First-principles data

With r²SCAN, we obtain for tetragonal Mg6SrGe2 (P4/mmm, #123) a closest Ge–Ge contact distance of 2.64 Å, a nearest-neighbour bond length d(Mg–Ge) of 2.75 Å, a closest Mg–Mg contact distance of 3.16 Å and a nearest-neighbour bond length d(Sr–Ge) of 3.42 Å.
Calculations on HfPd5Sb (P4/mmm) with r²SCAN yield a zz component of the Sb electric-field-gradient tensor in its principal axis system of 2.02 ×10²¹ V/m², an EFG asymmetry (Sb) of 0.00, an abs(C_Q) for Sb of 26.6 MHz and a highest ν_NQR(Sb) of 7.97 MHz.
Calculations on monoclinic VKRbCl6 (C2, #5) with r2SCAN+U+rVV10 yield a paramagnetic Curie temperature θ_p of 0.70 K.
With r²SCAN, we obtain for trigonal Pt2PdSrSi2 (P-3m1, #164) a ⟨V_Bader⟩(Sr) of 18.8 Å^3, a ⟨V_Bader⟩(Pd) of 15.1 Å^3, a ⟨V_Bader⟩(Pt) of 25.4 Å^3 and a ⟨V_Bader⟩(Si) of 13.3 Å^3.